{"compound": "Y3Co2Si7", "space_group": "Amm2, No. 38", "method": "r²SCAN", "wavelength of the reflectance dip [nm]": 690, "reflectivity at the dip [%]": 50}
{"compound": "CaPt4Ge12", "space_group": "Im-3, No. 204", "method": "r²SCAN", "wavelength of the reflectance dip [nm]": 520, "reflectivity at the dip [%]": 44}
{"compound": "AgAl", "space_group": "Pmmn, No. 59", "method": "r²SCAN", "wavelength of the reflectance dip [nm]": 400, "reflectivity at the dip [%]": 66}
{"compound": "BaCaRu2Si2", "space_group": "P4mm", "method": "r²SCAN", "wavelength of the reflectance dip [nm]": 670, "reflectivity at the dip [%]": 35}